First-principles data

When CH7N9 (P2_1/c) is calculated with r2SCAN+rVV10, the mean electron effective mass is 10.00 m_e.